Q: What does DFT (r2SCAN) give for Nb₂Se₂S in P2₁/m, #11?
A: The shear modulus is 49 GPa and the Young's modulus is 121 GPa.

Task: estimate the DFT (r2SCAN) result for Li₂CdZnP₂ in R3m, #160.
Answer: shear modulus 46 GPa and Young's modulus 112 GPa